Crystal, Symmetry, Functional, Result
Sc5MgAl6, Immm, r2SCAN, "ε″ (interband, 0.5 eV) 50; ε″ (interband, 0.75 eV) 26; ε″ (interband, 1 eV) 21; ε″ (interband, 1.25 eV) 28; ε″ (interband, 1.5 eV) 34; ε″ (interband, 2 eV) 27"
BaGd2S4, Pnma, r2SCAN+rVV10, Curie–Weiss temperature -7.6 K
Li4BiMnO6, C2, r2SCAN+U, Bi 6s electron count per atom (filled states) 1.0; normalized first moment of the occupied Bi 6s projected density of states about the VBM -10.01 eV; Bi 6p electron count per atom (filled states) 1.1; normalized first moment of the occupied Bi 6p projected density of states about the VBM -5.49 eV; Mn 3d electron count per atom (filled states) 4.9; normalized first moment of the occupied Mn 3d projected density of states about the VBM -4.02 eV
Sr3LuCrO6, R-3c, r2SCAN+U, closest Cr–O contact distance 2.02 angstrom; closest Lu–O contact distance 2.22 angstrom; closest Sr–O contact distance 2.52 angstrom
Pt3CuB, R-3m, r2SCAN, density of states at the Fermi energy including spin-orbit interaction 0.46 per eV per atom; atomisation energy per atom including spin-orbit effects 5.31 eV/atom
RhBi3Te, P2_1/m, r2SCAN+rVV10, average partial charge on rhodium by Bader partitioning -0.66 e; average partial charge on bismuth by Bader partitioning 0.39 e; average partial charge on tellurium by Bader partitioning -0.50 e
NiZrSe2, P2/m, r2SCAN, compression modulus 87 GPa
Co3Zn2Ga2, R-3m, r2SCAN, theoretical band gap E_g 0.0 eV